Calculations on AsMo3TaW10 (P4mm) with DFT (r2SCAN) yield an atomic volume of 16.0 Å^3/atom.
With the study of doping limits (r²SCAN, against HSE06's band edges), we obtain for BeSe7TeZn7 (R3m) an n-type pinning energy below the CBM of 0.26 eV and a p-type doping limit above the VBM of -0.42 eV.
Calculations on Li23Nb8O32 (Cm) with DFT (r2SCAN) yield a theoretical band-gap energy of 0.11 eV.
With hybrid DFT (HSE06), we obtain for Ga4Nb3O14 (P-1) a theoretical band-gap energy of 1.99 eV.